DFT results

Calculations on a C atom (in C3H9Si; bonded to 3 H and Si; one of 3 alike) of the adsorbed product of the step N-H* + SiMe3(NMe2) → N-SiMe3* + HNMe2 on α-cristobalite SiO2(101) surface with 4.9 NH2 groups per nm² (coverage 0.61 × 10¹⁴ cm⁻²) with r2SCAN on r2SCAN+rVV10 geometries (remark: one of several forms of this termination; the surface is metastable, as it has a lower form; the product may have lower forms) yield a Bader charge of C (ground state) of -0.67 e, a Bader charge of C (with the core hole, counting its charge) of -1.38 e, an adsorbate's gain of Bader electrons with the core hole (which overstates the charge transfer) of 0.08 and a range of the initial-state C 1s shifts over the like atoms (highest less lowest) of 0.24 eV.
With DFT-r2SCAN, we obtain for a Ga dangling bond (backed by two As and one O) near the interface of Al2O3 on Ga-terminated GaAs(001) (0.8 Å into the GaAs from interface 1, the upper cation-terminated (001) face of GaAs against Al2O3, total charge 0, reaction: Ga-H + HF → Ga-F + H2) (remark: one path at one site in one model; not checked against measurements) an energy of the transition state relative to the neutral passivated site alone and HF in the gas of 0.79 eV and a reaction energy from separated reactants to separated products of -1.45 eV.